Ga2Al2As3Sb in P3m1, trigonal | AM05 | cell volume per atom: 24.3 Å^3/atom